Calculated properties

With r²SCAN, we obtain for the (10-10) hexagonal Al5 V1 surface (#182) (4.2 Å thin film) a mean nearest-neighbour distance of 2.679 Å, a vertical distance between the film's topmost and bottommost nuclei of 2.863 Å and a shortest interatomic distance d_min of 2.670 Å.
With r²SCAN, we obtain for the (10-10) surface of Ni5Al (P-62m) (3.7 Å film) a mean nearest-neighbour distance of 2.356 Å, a vertical distance between the film's topmost and bottommost nuclei of 2.325 Å and a shortest interatomic distance d_min of 2.314 Å.
Calculations on the (100) monoclinic Cd3 Mg2 Te5 surface (#5) (5.1 Å thin film) with r²SCAN yield a mean nearest-neighbour distance of 2.724 Å, a vertical distance between the film's topmost and bottommost nuclei of 4.152 Å and a shortest interatomic distance d_min of 2.678 Å.
With r²SCAN, we obtain for the (010) monoclinic C6 Nb5 Ti1 surface (#12) (4.7 Å thin film) a mean nearest-neighbour distance of 2.164 Å, a vertical distance between the film's topmost and bottommost nuclei of 3.136 Å and a shortest interatomic distance d_min of 2.112 Å.
With r²SCAN, we obtain for the (010) surface of In3SbS6 (P21/m) (7.7 Å film) a mean nearest-neighbour distance of 2.450 Å, a vertical distance between the film's topmost and bottommost nuclei of 8.032 Å and a shortest interatomic distance d_min of 2.388 Å.
Calculations on the (001) orthorhombic Mn1 Ta2 W1 surface (#51) (8.8 Å thin film) with r²SCAN yield a mean nearest-neighbour distance of 2.643 Å, a vertical distance between the film's topmost and bottommost nuclei of 6.500 Å and a shortest interatomic distance d_min of 2.618 Å.
Calculations on a (100) film of Pd2 V1 (thickness ~12 Å, Cu replacing the outermost Pd atoms) with GGA-PBEsol yield a mean nearest-neighbour distance of 2.535 Å, a distance between the outermost atomic planes of 10.51 Å and a separation between a replacement atom and the closest atom in the rest of the thin film of 2.562 Å.
Calculations on the (10-11) rhombohedral Cu2 Ni2 Ru1 surface (#166) (8.8 Å thin film) with r²SCAN yield a mean nearest-neighbour distance of 2.451 Å, a vertical distance between the film's topmost and bottommost nuclei of 8.073 Å and a shortest interatomic distance d_min of 2.430 Å.
With r²SCAN, we obtain for the (100) monoclinic C1 O5 Ti4 surface (#12) (6.1 Å thin film) a mean nearest-neighbour distance of 1.974 Å, a vertical distance between the film's topmost and bottommost nuclei of 3.971 Å and a shortest interatomic distance d_min of 1.943 Å.
Calculations on the (11-20) rhombohedral Cr2 Ga1 N1 surface (#160) (5.7 Å thin film) with GGA-PBEsol yield a mean nearest-neighbour distance of 2.033 Å, a vertical distance between the film's topmost and bottommost nuclei of 4.393 Å and a shortest interatomic distance d_min of 1.835 Å.
Calculations on the (10-11) surface of MoPd4 (R-3m) (4.7 Å film) with r²SCAN yield a mean nearest-neighbour distance of 2.597 Å, a vertical distance between the film's topmost and bottommost nuclei of 4.515 Å and a shortest interatomic distance d_min of 2.411 Å.
Calculations on the (001) monoclinic Nb2 Ta8 Zr1 surface (#12) (14.3 Å thin film) with r²SCAN yield a mean nearest-neighbour distance of 2.789 Å, a vertical distance between the film's topmost and bottommost nuclei of 13.26 Å and a shortest interatomic distance d_min of 2.696 Å.
Calculations on a (101) film of Co2 Fe2 Pd1 (film thickness ~11 Å, plane indexed on the ordered lattice, Pt replacing the outermost Co atoms) with GGA-PBEsol yield a mean nearest-neighbour distance of 2.420 Å, a distance between the outermost atomic planes of 10.77 Å and a separation between a replacement atom and the closest atom in the rest of the thin film of 2.489 Å.
Calculations on the (100) tetragonal Ge2 Ta2 Ti1 surface (#127) (13.4 Å thin film) with r²SCAN yield a mean nearest-neighbour distance of 2.601 Å, a vertical distance between the film's topmost and bottommost nuclei of 12.19 Å and a shortest interatomic distance d_min of 2.570 Å.
Calculations on the (100) tetragonal Al1 Ti5 Zn2 surface (#139) (5.9 Å thin film) with r²SCAN yield a mean nearest-neighbour distance of 2.732 Å, a vertical distance between the film's topmost and bottommost nuclei of 3.941 Å and a shortest interatomic distance d_min of 2.688 Å.
With r²SCAN, we obtain for the (110) cubic Mo2 Nb1 W1 surface (#216) (9.0 Å thin film) a mean nearest-neighbour distance of 2.675 Å, a vertical distance between the film's topmost and bottommost nuclei of 6.783 Å and a shortest interatomic distance d_min of 2.652 Å.